Simulation summary

Crystal & Symmetry & Case & Theory & Remark & Result \\
\hline
Ca4RhAg3 & R-3m & (10-10) surface plane, slab thickness = 5.8 Å & PET-OMAD-S (machine-learned potential) & - & surface energy σ 0.7 J m-2 \\
TiNb3C2N2 & I4/mmm & - & HSE06 & - & D(E) averaged from about 0.2 eV below to about 0.2 eV above EF 0.332 states/eV per atom \\
WTe2 (tungsten ditelluride) & P-6m2 & sheet, number of layers: 1 & r2SCAN+rVV10 & - & mean nearest-neighbor separation 2.721 Å; thickness d from the bottommost to the topmost atom 3.596 Å; lattice constant a 3.538 Å \\
Ag8Sn3 & C2/m & - & PET-MAD-S 1.6 (machine-learned potential) & - & shear modulus (VRH average) 14.87 GPa; Hill-averaged Young's modulus 41.79 GPa; polycrystalline Poisson's ratio ν (Hill average) 0.405; longitudinal wave velocity of the polycrystalline aggregate 3.115 km s⁻¹; vt (polycrystal) 1.245 km s⁻¹; Debye temperature from elastic wave velocities 156.9 K \\
ordered InP0.75Sb0.25 & R3m & neutral antimony monovacancy, periodic cell with 32 atoms & PBEsol & doubtful & net μ_spin per cell 0.481 μ_B; maximum local spin moment 0.040 μ_B \\
CaMnF6 & R-3 & - & r2SCAN+rVV10 & - & calculated largest energy gap near the Fermi level 3.574 eV; calculated E_gap (HOMO-LUMO) 3.574 eV \\
LuCuSi & P63/mmc & (11-20) surface, 4.1 Å film & r²SCAN & - & valence band maximum below the vacuum level 4.1 eV \\
In2Si2O7 & Fd-3m & H substituting for O (4-fold site), 1 in 28 & SevenNet-l3i5 (machine-learned potential) & - & substitution energy E_sub 3.9 eV \\